{"compound": "bare Ge(111), with adatoms and rest atoms (2×2)", "system": "etch step SF4(g) → F (on 1 Ge) + SF3 (on 1 Ge) (SF4 breaking its S-F bond), 1.66 nm² cell", "method": "r2SCAN+rVV10", "scissile F–S bond length in the transition structure [angstrom]": 1.88}